Calculated properties

Formula & Space group & Case & Functional & Result \\
\hline
Rb$_{2}$Zr$_{3}$Pd$_{9}$P$_{7}$ & P$\bar{6}$ & - & r2SCAN+rVV10 & bulk modulus 114 GPa \\
Ni$_{5}$Sb$_{4}$O$_{15}$ & P$\bar{3}$ & - & r2SCAN & formation energy -1.38 eV per atom \\
CuGeB$_{6}$ & Cmce & - & r2SCAN & electronic permittivity by r2SCAN 11.04 \\
VO[BO$_{2}$F(OH)] & P2$_{1}$2$_{1}$2$_{1}$ & (010) surface plane & r2SCAN+U+rVV10 & surface energy 0.49 J/m² \\
ordered Mg$_{0.2}$Hg$_{0.8}$Te & I$\bar{4}$m2 & - & HSE06 with spin-orbit coupling & computed band gap 0.20 eV \\
Ca3SnSe4 & Cmmm & - & HSE06 & volume 26.7 Å³ per atom \\
ThTaN$_{3}$ & R3m & - & r2SCAN & computed least direct gap 2.42 eV \\
Ba7Ca8SnO16 & Pmn21 & - & r2SCAN0 & density 4.91 g/cm³; energy above competing phases 98 meV/atom \\
Zr$_{3}$MoN$_{4}$ & Pm$\bar{3}$m & - & r2SCAN & largest atomic moment 1.10 μB; magnetisation 0.21 T; size of the spin polarisation at Fermi level 13 %; lead of parallel spins over the best other order 35 meV per magnetic atom \\
rubidium tetrachlorozincate & Pnma & - & r2SCAN+rVV10 & density 3.07 g/cm³; energy above competing phases -19 meV/atom; cohesive energy 3.22 eV/atom \\
Sr3Mn2O8 & R-3m & - & r2SCAN+rVV10 & volume 13.5 Å³ per atom \\
scheelite-type hafnium orthosilicate & I4$_{1}$/a & interstitial Au atom & the study of a defect (r2SCAN, against HSE06's band edges) & defect's formation energy in mid-gap, under the growth that favours it 8.91 eV; mid-gap cost of interstitial Au from its element 8.91 eV \\